1. HfTiH3 (hafnium titanium hydride) (Cmmm, #65): DFT (r2SCAN) (remark: the magnetic order is undecided) net magnetic moment μ 0.00 μB per atom
2. GaS (R-3m): r2SCAN+rVV10 net magnetic moment μ 0.00 μB per atom
3. Mg2BiI (magnesium bismuth iodide) (R-3m, #166): DFT (r2SCAN) net magnetic moment μ 0.00 μB per atom
4. Sr6Si2NH (I4/m, #87): DFT (r2SCAN) net magnetic moment μ 0.00 μB per atom
5. Sc-Zr compound ScZr (P-6m2, #187): DFT (r2SCAN) net magnetic moment μ 0.14 μB per atom
6. TiNF (Pmmn): r2SCAN+rVV10 net magnetic moment μ 0.00 μB per atom
7. Ca-Zn-Al compound Ca2ZnAl3 (R-3m, #166): DFT (r2SCAN) net magnetic moment μ 0.00 μB per atom
8. C6H4O4N4 (P-1, #2): HSE06+D3 net magnetic moment μ 0.00 μB per atom
9. Mo-Co-Ni compound MoCoNi2 (I4/mmm, #139): DFT (PBEsol) net magnetic moment μ 0.00 μB per atom
10. ThRu2SiC (Cmcm): DFT (PBEsol) net magnetic moment μ 0.00 μB per atom
11. KCu2As (potassium copper arsenide) (P4/nmm, #129): DFT (r2SCAN) net magnetic moment μ 0.00 μB per atom
12. SrPbAlNbO6 (P4/nmm, #129): DFT (r2SCAN) net magnetic moment μ 0.00 μB per atom
13. BaMgSnS4 (I-4): vdW-DF-cx net magnetic moment μ 0.00 μB per atom
14. Mo2B7 (molybdenum boride) (P-3m1, #164): DFT (r2SCAN) net magnetic moment μ 0.00 μB per atom
15. Th2ZnSi2 (thorium zinc silicide) (Immm, #71): DFT (r2SCAN) net magnetic moment μ 0.00 μB per atom
16. HgCdS2 (C2/c): r2SCAN+rVV10 net magnetic moment μ 0.00 μB per atom